Calculated properties

monoclinic HfO2 [P21/c], interstitial Cu, net spin 0 μB at charge +3 and 1 μB at charge +2 by r2SCAN + one-dimensional multiphonon theory with HSE06 coupling (remark: the host also self-traps holes; the repulsion is overstated; such values missed their lab check badly, and real capture can be far faster) → direct multiphonon-emission cross section for valence-band hole capture at 300 K, q = +2 4e-21 cm²
gas-phase dissociation TeH(OEt)⁺ → Te(OEt) + H⁺ by ωB97M-V//ωB97X-D3(BJ) (remark: not checked against measurements) → dissociation energy at 0 K 7.84 eV
the gas-phase dissociation BMe3(PH3) → BMe2(PH3) + CH3 by B2GP-PLYP-D3(BJ)//ωB97X-D3(BJ) (remark: not checked against measurements) → bond dissociation energy (BDE) at 0 K 3.48 eV
Al0.83Sc0.17N in the NaCl (B1) structure containing 16.7% lutetium on the metal sites, stress-free, one quasi-random Al32Sc8Lu8N48 cell by DFT-LDA (remark: the same calculation in r2SCAN+rVV10 missed its lab check) → energy difference from the wurtzite phase, E − E_wurtzite 72.7 meV per formula unit